Simulation summary

We ran band alignment in G0W0 (on r²SCAN's bands) on the (0 0 1) facet of LiCs2SiSe [P-42m] and found that its G₀W₀ ionisation potential (IP) is 2.27 eV and its EA (G0W0, most stable surface) is -0.27 eV.
We ran band alignment in G0W0 (on r²SCAN's bands) on the (0001) facet of anti-CdCl2-type Cs2O [R-3m] and found that its G₀W₀ ionisation potential (IP) is 2.49 eV.
When the (1 1 0) facet of AlGeSbO6 [P4_2nm] is calculated with band alignment in G0W0 (on r²SCAN's bands), the G₀W₀ ionisation potential (IP) is 9.84 eV and the EA (G0W0, most stable surface) is 5.05 eV.
We ran band alignment in G0W0 (on r²SCAN's bands) on the (0001) facet of AlSiTe [R-3m] and found that its G₀W₀ ionisation potential (IP) is 5.43 eV and its E_vac − E_CBM (G_0W_0) is 3.54 eV.